First-principles data

According to r2SCAN ΔSCF, a Zn atom (neighbours O at 1.93, 2.03, 2.31 and 2.31 Å; H at 1.61 Å; nearest metal In at 3.16 Å; 1.61 Å from the defect) at an O vacancy holding one H (charge -1; as H on metal; the missing O was bonded to 3 In and 1 Zn; nearest metals In at 1.9 Å, In at 2.2 Å, In at 2.2 Å, In at 2.4 Å and Zn at 2.9 Å) in amorphous indium gallium zinc oxide with an atomic ratio of In:Ga:Zn = 4:2:3 (remark: not checked against measurements; a learned potential made the glass; it may ionize in a larger cell; metals trap two of the electrons, and in HSE06 such forms are almost never as stable as charge +1; without the cell's charged background, about 0.2 eV higher per unit of positive charge) has a Zn 2p XPS binding energy shift vs. the mean over Zn atoms in the defect-free film of -0.34 eV. According to a collision-limit estimate on PBE0-D3(BJ) with Lindemann falloff, the gas-phase reaction CH3CCH → CH2CCH + H (remark: not checked against measurements) has a log10 of an upper bound on the rate constant in s⁻¹ at 300 °C, in 100 Pa of N2 of -16.6. At the r2SCAN level, substitutional N at the O site in amorphous InGaZnO4 (charge 0, with N bonded to In at 2.09 Å, Zn at 2.17 Å, In at 2.23 Å, In at 2.30 Å) (remark: a learned potential made the glass) shows a Bader charge of that N of -1.15 e. At the rev-vdW-DF2 level, CH3CH2I adsorbed on Ir(111) precovered with 1.9 hfac per nm² (1.61 nm² cell, hfac: hexafluoroacetylacetonate) shows a minimum bond length from adsorbed-species iodine to surface iridium of 2.66 Å, an intra-adsorbate C–H bond length of 1.10 Å, an adsorbate C–C bond length of 1.50 Å and an intra-adsorbate C–I bond length of 2.22 Å. At the r2SCAN+rVV10 level, N(O) substitutional point defect at the 180° domain wall with (010) wall plane in FE orthorhombic Pca2_1 HfO2 (defect of charge -1 at the 4-coordinated O site (0.25, 0.25, 0.25) in paraelectric parent coordinates, one per 53 Å² of Pbca-like wall, tetragonal pattern inverted, polar layers unshifted, oxygen traversing the cation plane as the wall advances) (remark: not checked against measurements) shows a ΔE‡ for motion of the undefected domain wall, same area of wall of 0.826 eV. According to HSE06, Be/Hf co-substituted wurtzite GaN with cation-site fractions of 12.5% Be and 12.5% Hf (zero stress, one Ga36Be6Hf6N48 special quasirandom structure (SQS), single-domain) (remark: not checked against measurements) has a piezoelectric stress coefficient e33 of 1.80 C m⁻², a piezoelectric stress coefficient e31 of -0.56 C m⁻², a piezoelectric stress coefficient e15 of -0.20 C m⁻² and an e31,f of -1.30 C m⁻². According to LC-ωPBE-D3(BJ)/SMD//B3LYP-D4, the aqueous oxidation of the Si-Si bond of Si(SiH3)2(OH)-SiH3 (a cluster model of silicon) by H2O2 (6 further explicit waters, etchant at 1 mol/L, multistep oxidation) (remark: this method missed its lab check; the change with temperature is unreliable) has a log10 of the reaction rate per bond in 1/s from the Eyring equation at 80 °C with 1 M etchant of -4.4. At the HSE06 on r2SCAN geometries level, an O atom (bonded to 2 In, 1 Ga and 1 Zn; 3.57 Å from the defect) at interstitial H (charge +1; as a hydroxyl; nearest metals Ga at 2.4 Å, In at 2.6 Å, In at 2.7 Å, In at 2.8 Å and In at 3.1 Å) in amorphous indium gallium zinc oxide with an atomic ratio of In:Ga:Zn = 2:1:3 (remark: such values missed their lab check; a learned potential made the glass) shows a ¹⁷O quadrupolar coupling constant C_Q of -3.52 MHz.